First-principles data

compound	system	functional	remark	result
InAlP2:Be (P-4m2, [Be] = 6.8×10²⁰ cm⁻³, 6.25% of Al sites)	long-range-ordered alloy, regularly spaced neutral dopants, constrained to the pristine r2SCAN cell, no SO coupling	LAK on r²SCAN geometries	not checked against measurements	EV − EF 0.197 eV; Fermi level position below the conduction band minimum 2.504 eV
SiGe (F-43m) with Zn on 1.56% of the Si sites (3.7×10²⁰ cm⁻³)	ordered alloy, periodic array of neutral dopants, at the undoped r2SCAN lattice, no spin-orbit coupling	TASK on r²SCAN geometries	not checked against measurements	depth of the Fermi level below the VBM (pristine host, same hole density, compensating jellium) 0.329 eV
Mg-doped BAs (F-43m, 5.7×10²⁰ cm⁻³, 1.56% of B sites substituted)	neutral dopants on a regular lattice, r2SCAN cell of the dopant-free crystal, SOC off	LAK on r²SCAN geometries	not checked against measurements	rigid-band Fermi energy measured downward from the valence band edge of the dopant-free host at matched hole density 0.249 eV; Fermi-level density of states N(EF) for the same number of holes in rigid host bands 3.6e+21 per eV per cm³
GaAlAs2:Zn (P-4m2, [Zn] = 3.4×10²⁰ cm⁻³, 3.12% of Ga sites)	long-range-ordered alloy, regularly spaced neutral dopants, constrained to the pristine r2SCAN cell, no SO coupling	r2SCAN meta-GGA	not checked against measurements	rigid-band Fermi energy measured downward from the valence band edge of the dopant-free host at matched hole density 0.122 eV; Fermi-level density of states N(EF) for the same number of holes in rigid host bands 4.7e+21 per eV per cm³
Zn_In-substituted γ-InSe (R3m) at an Zn fraction of 3.12% on the In site, 5.3×10²⁰ cm⁻³	bulk layered host, neutral dopants in periodic supercell geometry at the site neighboring 3 Se and 1 In (bottom half of the layer in z), lattice held at undoped r2SCAN+rVV10 values, site sym. 3m, w/o SOC	LAK on r²SCAN+rVV10 geometries	not checked against measurements; another form is close in energy, and other methods may prefer it	depth of the Fermi level below the VBM (pristine host, same hole density, compensating jellium) 0.309 eV
InAs (F-43m) with Hg on 6.25% of the In sites (1.1×10²¹ cm⁻³)	periodic array of neutral dopants, at the undoped r2SCAN+rVV10 lattice, no spin-orbit coupling	HSE06 on r²SCAN geometries	not checked against measurements	depth of the Fermi level below the VBM (pristine host, same hole density, compensating jellium) 0.299 eV
Mg-doped AlAs (F-43m, 3.4×10²⁰ cm⁻³, 1.56% of Al sites substituted)	neutral dopants on a regular lattice, r2SCAN cell of the dopant-free crystal, SOC off	r2SCAN meta-GGA	not checked against measurements	EV − EF 0.082 eV; Fermi level position below the conduction band minimum 1.859 eV
γ-InSe in space group R3m with P on 6.25% of its Se sites, N(P) = 1.1×10²¹ cm⁻³	bulk layered, fixed cell of the undoped crystal (r2SCAN+rVV10), periodic neutral dopants, lower-half site (along z) with 3 In nearest neighbors, 3m site, SOC excluded	HSE06 on r²SCAN+rVV10 geometries	not checked against measurements; another form is close in energy, and other methods may prefer it	EV − EF 0.357 eV; Fermi level position below the conduction band minimum 1.260 eV
GaAlAs2 (P-4m2) with Mg on 12.5% of the Ga sites (1.4×10²¹ cm⁻³)	ordered alloy, periodic array of neutral dopants, at the undoped r2SCAN lattice, no spin-orbit coupling	HSE06 on r²SCAN geometries	not checked against measurements	depth of the Fermi level below the VBM (pristine host, same hole density, compensating jellium) 0.297 eV
As_Se-substituted γ-InSe (R3m) at an As fraction of 3.12% on the Se site, 5.3×10²⁰ cm⁻³	bulk layered, fixed cell of the undoped crystal (r2SCAN+rVV10), periodic neutral dopants, lower-half site (along z) with 3 In nearest neighbors, 3m site, SOC excluded	LAK on r²SCAN+rVV10 geometries	not checked against measurements; another form is close in energy, and other methods may prefer it	EV − EF 0.266 eV; Fermi level position below the conduction band minimum 1.325 eV
Si3Ge:Be (P-4m2, [Be] = 7.5×10²⁰ cm⁻³, 6.25% of Ge sites)	long-range-ordered alloy, regularly spaced neutral dopants, constrained to the pristine r2SCAN cell, no SO coupling	r2SCAN meta-GGA	not checked against measurements	depth of the Fermi level below the VBM (pristine host, same hole density, compensating jellium) 0.427 eV
Hg-doped GaAs (F-43m, 6.25% of Ga sites substituted, 1.4×10²¹ cm⁻³)	neutral dopants on a regular lattice, r2SCAN cell of the dopant-free crystal, SOC off	HSE06 on r²SCAN geometries	not checked against measurements	EV − EF 0.310 eV; Fermi level position below the conduction band minimum 1.456 eV
Si-doped GaP (F-43m, 7.7×10²⁰ cm⁻³, 3.12% of P sites substituted)	neutral dopants on a regular lattice, r2SCAN cell of the dopant-free crystal, SOC off	TASK on r²SCAN geometries	not checked against measurements	EV − EF 0.206 eV; Fermi level position below the conduction band minimum 2.439 eV
Ge-doped BP (F-43m, 6.25% of P sites substituted, 2.7×10²¹ cm⁻³)	neutral dopants on a regular lattice, r2SCAN cell of the dopant-free crystal, SOC off	HSE06 on r²SCAN geometries	not checked against measurements	rigid-band Fermi energy measured downward from the valence band edge of the dopant-free host at matched hole density 0.554 eV; Fermi-level density of states N(EF) for the same number of holes in rigid host bands 7.7e+21 per eV per cm³
P-doped ZnTe (F-43m, 5.6×10²⁰ cm⁻³, 3.12% of Te sites substituted)	without spin-orbit coupling, r2SCAN+rVV10 cell size and shape kept as before doping, periodically spaced neutral dopants	TASK on r²SCAN geometries	not checked against measurements	depth of the Fermi level below the VBM (pristine host, same hole density, compensating jellium) 0.164 eV
Zn-doped AlSb (F-43m, 6.25% of Al sites substituted, 1.1×10²¹ cm⁻³)	without spin-orbit coupling, r2SCAN+rVV10 cell size and shape kept as before doping, periodically spaced neutral dopants	TASK on r²SCAN geometries	not checked against measurements	depth of the Fermi level below the VBM (pristine host, same hole density, compensating jellium) 0.283 eV
Sn-doped GaAs (F-43m, 6.25% of As sites substituted, 1.4×10²¹ cm⁻³)	neutral dopants on a regular lattice, r2SCAN cell of the dopant-free crystal, SOC off	r2SCAN meta-GGA	not checked against measurements	EV − EF 0.288 eV; Fermi level position below the conduction band minimum 1.040 eV
Mg-doped GaSb (F-43m, 6.25% of Ga sites substituted, 1.1×10²¹ cm⁻³)	without spin-orbit coupling, r2SCAN+rVV10 cell size and shape kept as before doping, periodically spaced neutral dopants	r2SCAN meta-GGA	not checked against measurements	EV − EF 0.355 eV; Fermi level position below the conduction band minimum 0.934 eV
SiGe (F-43m) with Zn on 3.12% of the Ge sites (7.3×10²⁰ cm⁻³)	ordered alloy, periodic array of neutral dopants, at the undoped r2SCAN lattice, no spin-orbit coupling	r2SCAN meta-GGA	not checked against measurements; the band is ill-defined at some k-points; the Fermi level is uncertain	EV − EF 0.410 eV; Fermi level position below the conduction band minimum 1.020 eV
Zn-doped InSb (F-43m, 4.5×10²⁰ cm⁻³, 3.12% of In sites substituted)	without spin-orbit coupling, r2SCAN+rVV10 cell size and shape kept as before doping, periodically spaced neutral dopants	r2SCAN meta-GGA	not checked against measurements	rigid-band Fermi energy measured downward from the valence band edge of the dopant-free host at matched hole density 0.200 eV; Fermi-level density of states N(EF) for the same number of holes in rigid host bands 3.6e+21 per eV per cm³